First-principles data

crystal; symmetry; system; theory; remark; result
TaW; Pm-3m; dilute Rh solute; r2SCAN; "it replaces W; with a chemical potential of -0.18 eV for the replaced atom"; heat of solution with respect to the pure elemental solute -1.53 eV
monoclinic La₂YRhO₆; P2₁/c; Y vacancy (V_Y); r²SCAN with HSE06 band edges; further charges may be stable; "(-2/-3) level relative to the valence band maximum 1.00 eV; (-2/-3) level's depth below the conduction band minimum 2.63 eV"
monoclinic Na₃GaB₄O₉; P2₁/m; (001) face, terminated by GaO over 2 O, from the bulk band edges; r2SCAN; -; valence band maximum below the vacuum level 6.85 eV
monoclinic BaZn₂(AsO₄)₂; P2₁/c; As vacancy (V_As), Wyckoff position 4e at (0.06, 0.09, 0.74); r²SCAN with HSE06 band edges; -; "(0/-1) level relative to the valence band maximum 2.91 eV; (0/-1) level's depth below the conduction band minimum 2.29 eV; (-2/-3) level relative to the valence band maximum 3.99 eV; (-2/-3) level's depth below the conduction band minimum 1.21 eV"
langasite-type La₃Ga₅SnO₁₄; -; Zr substitutional on La (Zr_La); r²SCAN with HSE06 band edges; By its imaginary polar vibration the perfect crystal would distort at 0 K, and these numbers are for the undistorted form; "zero-phonon line energy E_ZPL for capture of an electron by the defect with charge +2 4.33 eV; reorganization energy for electron capture by the q = +2 defect 1.50 eV; average phonon energy ⟨ħω⟩ for electron trapping at a defect of charge +2 54 meV; lower-bound Huang-Rhys factor for capture of an electron by the defect with charge +2 27.6; classical barrier for nonradiative electron capture in the +2 charge state 1.34 eV; PL peak position for radiative electron capture by the +2 charge state 2.83 eV"
HgBeS2; I-42d; S on Hg's site; DD-RSH-CAM; -; "(+2/+1) level relative to the valence band maximum 0.15 eV; (+2/+1) level's depth below the conduction band minimum 2.70 eV; (+1/0) level relative to the valence band maximum 0.73 eV; (+1/0) level's depth below the conduction band minimum 2.12 eV; (0/-1) level relative to the valence band maximum 2.05 eV; (0/-1) level's depth below the conduction band minimum 0.80 eV"
orthorhombic BaRh₂Ge₄S₆; Pbca; (001) face, terminated by GeS over Ge, from the bulk band edges; r2SCAN; -; valence band maximum below the vacuum level 5.38 eV
Mg3ZnO4; Pmmm; (001) surface, ending in half a plane of ZnO over MgO, from the bulk band edges; HSE06; -; EA 1.50 eV